Computed values

formula; case; functional; remark; average length of the bonds undergoing the stretching vibration [angstrom]; Cartesian interatomic force constant along the bond [eV/Å²]
Si(100)-(2×1), with one H on each dimer atom; band of the Si-H stretch of SiH bonded to three Si (4 modes per cell) at the reacting site after the step Si-H* + MoCl5 → Si-MoCl4* + HCl, 1.2 nm² cell; r2SCAN+rVV10; the product may have lower forms; 1.488; 16.4
trimethylsilylated amorphous SiO2 (2.1 OSiMe3 nm⁻², 2.1 OH nm⁻²); "band of the antisymmetric Si-O stretch of O bonded to two Si (the 2nd highest in wavenumber of 3 such; one mode per cell), in-plane cell area of 1.5 nm²"; r2SCAN+rVV10; one small patch, and a learned potential made the glass; 1.621; 26.5